| formula | symmetry | system | functional | remark | result | expt. |
|---|---|---|---|---|---|---|
| NiAs-type CrTe | - | +1% biaxial strain in the (0001) plane | r2SCAN | not the ground state | electronic density of states near the Fermi level (within about 0.2 eV) 1.104 states/eV per atom; mean Fermi speed 3.180 10⁵ m/s; maximum local spin moment 3.737 μB | unstrained CrTe (NiAs type, P63/mmc): ordered moment = 2.45 μB (for Cr) |
| GaSiV6 | Pm-3, No. 200 | +1.5% biaxial strain in the (001) plane | PBE | - | total magnetic moment per atom 0.00 μB/atom | - |
| Cd4SSeTe2 | Pm, No. 6 | - | LDA | - | me* 0.06 m_e | - |
| SnTe | Cmcm | - | SevenNet-l3i5 (machine-learned potential) | doubtful: it includes the strain energy of another functional's geometry | formation enthalpy -0.25 eV per atom | SnTe (Fm-3m): formation enthalpy = -60.7 kJ/mol (298 K) |
| GePb3Se4 | - | 2D form | PBEsol | doubtful: it includes the strain energy of another functional's geometry | formation enthalpy -0.13 eV per atom | - |
| CuAu-ordered Ga0.5Al0.5N | - | +2% biaxial strain in the (001) plane, other dimensions held | vdW-DF | - | calculated minimum direct energy gap 2.409 eV | - |
| InGaNSb | R3m | - | PBEsol | - | cell volume per atom 21.4 A^3/atom | - |
| P2Zn3 | Ia-3, No. 206 | - | PBE | doubtful: the gap is so narrow that the bands may be inverted | me* 0.14 m_e | - |
| GeSb2SnTe5 | R3m, No. 160 | - | r2SCAN+rVV10 | - | a 4.276 Å; c 54.25 Å; calculated density 6.223 g/cm^3; mean nearest-neighbor separation 2.971 Å; min. Sn–1NN distance 2.947 Å; maximum first-shell bond length around tin 2.947 Å | GeSb2SnTe5 (trigonal, P-3m1): density = 6.46 g/cm³ (X-ray density) |
| LiSbTe2 | R-3m, No. 166 | - | PET-OMAD-S (machine-learned potential) | - | G_Hill 22.03 GPa; Young's modulus (Voigt–Reuss–Hill average) 53.19 GPa; c11 60.95 GPa; c12 17.57 GPa; c13 16.46 GPa; c33 50.64 GPa | - |
| FeGeSc | P-62m, No. 189 | no spin | PBE | - | electronic density of states near the Fermi level (within about 0.4 eV) 0.837 states/eV per atom; energy relative to the ferromagnetically initialized state 84.96 meV per Fe atom | - |
| Al2Co2NiPt | P-4m2, No. 115 | - | LDA | - | total magnetic moment per atom 0.56 μB/atom | - |
| C4Mo3Ta3 | P3m1, No. 156 | - | MACE-MPA-0 (machine-learned potential) | - | formation enthalpy -0.31 eV per atom | - |
| GeW | P-6m2, No. 187 | - | AM05 | - | cell volume per atom 15.6 A^3/atom | - |
| cubic BaO3Ti | Pm-3m, No. 221 | - | WC | doubtful | mh* (harmonic average over directions) 1.151 m_e | - |
| CdLi | Pm-3m, No. 221 | - | PBE | - | electronic density of states near the Fermi level (within about 0.2 eV) 0.321 states/eV per atom | - |
| AlCu6Ir | R-3m, No. 166 | - | SevenNet-l3i5 (machine-learned potential) | without LO-TO splitting | highest optical phonon frequency at Γ 277 cm⁻¹ | - |
| Al3Fe | Pm-3m, No. 221 | -1.2% biaxial strain in the (110) plane | rev-vdW-DF2 | doubtful | electronic density of states near the Fermi level (within about 0.2 eV) 0.710 states/eV per atom; mean Fermi speed 3.777 10⁵ m/s; energy difference ΔE with respect to the unstrained lattice 3.267 meV atom⁻¹; mean in-plane normal stress in the tension-positive convention -3.203 GPa | - |
| CdCoO6Ti2 | Pmc2_1, No. 26 | - | r2SCAN | - | maximum local spin moment 2.670 μB | - |
| AlLiNb2O6 | Pmm2, No. 25 | - | MACE-MPA-0 (machine-learned potential) | - | cell volume per atom 12.2 A^3/atom | - |
| As3GaPSb3 | Pmm2, No. 25 | - | r2SCAN | - | electronic density of states near the Fermi level (within about 0.2 eV) 0.195 states/eV per atom | - |
| CrCsP2Se7 | C2, No. 5 | +0.5% uniaxial strain along [100] | PBE0 | - | calculated band gap 2.83 eV | - |
| gamma-InSe | R3m, No. 160 | - | r2SCAN+D3(BJ) | doubtful: it includes the strain energy of another functional's geometry | formation enthalpy -0.66 eV per atom | formation enthalpy = -118 kJ/mol (rhombohedral, 298 K) |
| CO4Sn | C2, No. 5 | - | HSE06@PBE | - | calculated band gap 4.04 eV | - |